cubic LuTl3 (Pm-3m), geometry optimized at the r²SCAN level; LAK; specific Sharvin conductance, (001) plane: 0.692 ×10¹⁵ S/m²; specific Sharvin conductance, (110) plane: 0.707 ×10¹⁵ S/m²; specific Sharvin conductance, (111) plane: 0.691 ×10¹⁵ S/m²
gaseous EtC≡CEt, name: 3-hexyne; binary-encounter-Bethe (BEB) theory on Hartree-Fock orbitals with an ωB97M-V threshold; total electron ionization (EI) cross-section maximum: 14.9 Å²
amorphous In-Zn oxide (In:Zn = 1:1), O atom (bonded to 3 In and 2 Zn; to 2 In and 2 Zn without the defect; 3.41 Å from the defect) at an O vacancy holding one H (charge +1; as H on metal; the missing O was bonded to 4 In; nearest metals In at 2.1 Å, In at 2.2 Å, In at 2.2 Å, In at 2.4 Å and Zn at 3.5 Å); HSE06 on r2SCAN geometries (remark: such values missed their lab check; a learned potential made the glass); electric quadrupole coupling constant C_Q of the O-17 nucleus: -2.30 MHz
α-quartz silica (P3_221), defect pair of As on the Si site and As on the Si site, charge +1, spin 1/2, about C1 symmetry, nucleus: O with 1 Si at 1.66 Å and 1 As at 1.68 Å, 4.41 Å from the atom with the most spin; HSE (remark: this charge is never the stable one); isotropic ¹⁷O hyperfine constant A_iso: -6.61 MHz; ¹⁷O dipolar hyperfine coupling T (A∥ = a_iso + 2T): -2.72 MHz; ¹⁷O nuclear quadrupole coupling e²Qq/h: -8.41 MHz; η_EFG: 0.43; integrated spin magnetization in the atom's Voronoi volume: 0.014 electrons; s-orbital spin population in the atom's PAW sphere: 0.001 electrons
an adlayer of Al(CH3) on Ru(10-15), 1.35 nm² cell; RPBE//rev-vdW-DF2 (remark: not checked against measurements; a forced packing, past saturation); E_f per adsorbate at 12.6 nm⁻² (average, referenced to Al(s), CH4(g) and H2(g)): 0.02 eV
amorphous In-Ga-Zn oxide (In:Ga:Zn = 2:1:1), O atom (bonded to 1 In, 1 Ga and 1 Zn; 3.75 Å from the defect) at an O vacancy (charge +2; the missing O was bonded to 2 In and 2 Zn; nearest metals Zn at 1.8 Å, Zn at 2.1 Å, In at 2.3 Å, In at 2.7 Å and Ga at 3.3 Å); LAK on r2SCAN geometries (remark: such values missed their lab check; a learned potential made the glass; includes a lasting rearrangement of the glass); electric quadrupole coupling constant C_Q of the O-17 nucleus: 4.94 MHz
reaction HN(CH3)2* → N(CH3)2* + H* on Si-terminated tetragonal MoSi2(112) precovered with 2.4 N(CH3)2 per nm², 1.24 nm² surface supercell; harmonic transition-state theory on rev-vdW-DF2 (remark: this method missed its lab check on clean surfaces' barriers; any barrier to entering the layer is left out); log10(reaction probability per collision from the gas) at 300 °C, site blocking by the layer ignored: -1.3
isolated Cu⁰–W⁰ atom pair, lowest electronic state found, head-on collision, vs. center-of-mass energy; scalar-relativistic CCSD(T) (remark: not checked against measurements; lacks spin-orbit coupling, which matters here; less sure, as one determinant describes the pair poorly); minimum internuclear distance at a collision energy of 1 eV: 1.850 Å; minimum internuclear distance at a collision energy of 3 eV: 1.740 Å; minimum internuclear distance at a collision energy of 100 eV: 1.076 Å
the reaction Rh(EtCp)* + H* → Rh* + EtCpH* on Rh(111), EtCpH: 1-ethylcyclopentadiene; rev-vdW-DF2 (remark: this method puts whole depositions too far uphill); energy change of the surface reaction, each species adsorbed on its own: 0.78 eV
amorphous phase of In-Ga-Zn-O with 1:3:6 cation stoichiometry, Ga atom (bonded to 4 O; 2.59 Å from the defect) at interstitial H (charge -1; as H on metal; nearest metals Zn at 1.7 Å, Zn at 1.7 Å, Ga at 2.6 Å, Zn at 2.7 Å and Ga at 3.0 Å); r²SCAN (remark: such values missed their lab check; a learned potential made the glass; usually not the lowest form at this charge); ⁷¹Ga quadrupole coupling constant (C_Q): 19.6 MHz; quadrupolar asymmetry: 0.89
non-crystalline InGaZnO4 formed by cooling at 3 kelvin per picosecond, O atom (bonded to 1 In and 2 Ga; 2.77 Å from the defect) at interstitial H (charge -1; as a hydroxyl; nearest metals Ga at 2.4 Å, In at 2.7 Å, Ga at 2.7 Å, In at 2.9 Å and Ga at 3.2 Å); r²SCAN (remark: not checked against measurements; a learned potential made the glass; it may ionize in a larger cell; metals trap two of the electrons, and in HSE06 such forms are almost never as stable as charge +1; without the cell's charged background, about 0.2 eV higher per unit of positive charge; with the core hole its sign may differ); initial-state O 1s core-level binding energy shift relative to the O average in the defect-free film: 0.18 eV; ΔE_B(O 1s, initial state) with respect to the same site in the defect-free cell: -0.01 eV
β-Si3N4(0001) with surface group densities of 6.0 nm⁻² for OH and 6.0 nm⁻² for NH, etch step (*N)2(*NH)Si(OH) + HCl(g) → (*N)2(*NH)SiCl + H2O(g) (HCl replacing OH), 1.50 nm² supercell; r2SCAN+rVV10 (remark: not checked against measurements; the surface is metastable, as it has a lower form); adsorption energy of the pre-reaction complex (negative if exothermic): -0.37 eV; ΔE_rxn with reactants and products at infinite separation: 0.33 eV; ΔE (separated reactants → adsorbed products): -0.16 eV; E_des of the gaseous product: 0.49 eV
Si-substituted Pca2₁ Hf0.5Zr0.5O2, 6.25% of cation sites, (111)-oriented film at -1% epitaxial strain, biaxial, one Hf15Zr15Si2O64 special quasirandom structure, uniform switching in which polar layers become spacers and vice versa; DFT-LDA (remark: not checked against measurements); E_reversed − E_initial (dopants fixed in place): -0.4 meV per formula unit; c-axis spontaneous polarization, half the polarization change on switching: 45.9 μC/cm²
Ge(111), with one H on each top Ge atom, etch step (*Ge)GeHCl2 + HF(g) → *GeH + GeHCl2F(g) (HF breaking the last Ge-Ge back bond), 1.25 nm² cell; r2SCAN+rVV10 (remark: this method missed its lab check on barriers); activation energy from the adsorbed state: 2.01 eV; transition-state energy relative to the separated reactants: 1.72 eV; E_a,rev (from adsorbed products): 1.74 eV
gas-phase reaction MoF2Cl3 → MoFCl3 + F; a collision-limit estimate on ωB97M(2)//PBE0-D3(BJ) (remark: not checked against measurements); upper-limit estimate of log10(k_∞ / s⁻¹) at T = 200 °C: -20.7; upper-limit estimate of log10(k_∞ / s⁻¹) at T = 300 °C: -14.1; upper-limit estimate of log10(k_∞ / s⁻¹) at T = 400 °C: -9.4
abstraction NbBr5(g) + SiH3(g) → NbBr4(g) + SiH3Br(g); ωB97X-D3(BJ); Hirshfeld charge q(Nb) in the first product: 0.55 e; interatomic distance R(Si-Br) of the newly created bond in the second product: 2.21 Å; Mayer bond order (MBO) of the newly formed Si–Br bond in the second product: 1.13; Hirshfeld atomic charge of Si in the second reaction product: 0.31 e
InAs (indium arsenide), interstitial Si atom, +2 charge state, excluding phonon scattering by free carriers; r2SCAN + T-matrix and Boltzmann transport (remark: this method missed its lab check on dopants that give free carriers; the defect's scattering is probably a little low; the host's gap nearly or wholly closes in this functional); defect density required to reduce the lattice thermal conductivity by 10% at 300 K: 1.3e+19 cm^-3; defect density required to reduce the lattice thermal conductivity by 50% at 300 K: 2.6e+20 cm^-3
monoclinic (P21/c) HfO2 with Al on 6.25% of the cation sites, Sc on 6.25% of the cation sites and compensating vacancies on 3.12% of the O sites, stress-free, one quasi-random Hf28Al2Sc2O62 cell; GGA-PBEsol (remark: not checked against measurements); ε_∞ (mean): 4.81
isolated In⁰–Xe⁰ atom pair, lowest state identified, negative values mean the xenon end is negative; scalar-relativistic r2SCAN; net electric dipole at a pair distance of 0.8 Å: -2.56 D; net electric dipole at a pair distance of 0.9 Å: 1.20 D; net electric dipole at a pair distance of 1 Å: 2.25 D; net electric dipole at a pair distance of 1.1 Å: 3.25 D; net electric dipole at a pair distance of 1.2 Å: 3.84 D; net electric dipole at a pair distance of 1.3 Å: 4.21 D
polar orthorhombic (Pca21) Hf0.75Zr0.25O2 with Sc on 6.25% of the cation sites and compensating vacancies on 1.56% of the O sites, zero external stress, random alloy modelled by one Hf23Zr7Sc2O63 SQS; r²SCAN; orientationally averaged static dielectric constant, clamped cell: 22.3; static dielectric constant for E ∥ a (long axis), clamped cell: 19.6; b-axis static k value at fixed strain: 23.8; clamped static relative permittivity along the polar axis c: 23.6
zinc-blende SiGe (F-43m), interstitial Si, an ordered alloy, in its lowest form at each charge; HSE (remark: not checked against measurements); lowest principal elastic dipole moment at charge 0 (positive sign: defect expands the lattice): 3.6 eV; second-largest principal component of the elastic dipole tensor for charge state 0 (positive if the defect expands the lattice): 6.4 eV; elastic dipole tensor, max. principal value (q = 0, > 0 for expansion): 13.9 eV
gaseous ClNO2⁻, doublet, much stretched, anion of: nitryl chloride; ωB97X-D3(BJ); shortest N–O interatomic distance: 1.199 Å; d(N–Cl): 2.599 Å
amorphous phase of In-Ga-Zn-O with 1:4:1 cation stoichiometry, O atom (bonded to 2 Ga and 1 Zn at 1.82 to 2.00 Å), melt-quench model no. 1, without defects; LAK on r2SCAN geometries (remark: such values missed their lab check; a learned potential made the glass); electric quadrupole coupling constant C_Q of the O-17 nucleus: 4.73 MHz
MoP (P-6m2), free-standing 0.48 nm diameter [2-1-10] nanowire, 4 atoms per repeat, as Mo2P2, in a competing spin state with moments of up to 0.21 μB that sum to 0.2 μB; r²SCAN; energy per 4-atom cell relative to the nonmagnetic state: -0.003 eV